Simulation summary

| Formula | System | Functional | Remark | Minimum segregation energy over all sites, relative to a substitutional site in bulk Al3Sc (negative if bound) [eV] |
|---|---|---|---|---|
| Cu in place of Sc at the Σ = 3 (112) symmetric tilt grain boundary (tilt axis [1-10]) in L1_2 Al3Sc | 1 solute atom per 1.64 nm² | DFT (PBEsol) | not checked against measurements; the solute relaxes over 1 Å off that site | -1.41 |
| Mn substituting for Al at the coincidence interface of Al3Sc(111) with O-terminated α-quartz SiO2(0001) | one solute atom per 0.87 nm², matched at 3:4 surface cells, rotated by 30°, SiO2 strained by 1.7% and 1.7% | RPBE | not checked against measurements; an idealized interface, with no sites tried inside the SiO2; the partner has distorted; a lower structure may exist | -0.14 |